Q: What does r2SCAN+rVV10 give for BaAg$_2$(112)/Rh$_2$S$_3$(010) (remark: this method failed a lab check: work of separation)?
A: The ideal work of separation (W$_{sep}$) is 1.94 J m-2.

Q: What does r2SCAN+rVV10 give for Pnma GeS(100) on P42/mnm SnO2(110)?
A: The ideal work of separation (W$_{sep}$) is 0.66 J m-2, the shortest film–substrate distance is 2.01 Å and the interface dipole barrier is -1.19 eV.

Q: What does r2SCAN+rVV10 give for ScAl$_3$N$_4$(010) [wurtzite (11-20)]/Bi$_2$O$_2$Se(112)?
A: The ideal work of separation (W$_{sep}$) is 1.03 J m-2, the shortest film–substrate distance is 1.78 Å and the interface dipole barrier is -0.16 eV.

Q: What does r2SCAN+rVV10 give for SrHfO$_3$(010)/tetragonal PbTiO$_3$(100)?
A: The ideal work of separation (W$_{sep}$) is 3.05 J m-2, the shortest film–substrate distance is 1.92 Å and the interface dipole barrier is -2.32 eV.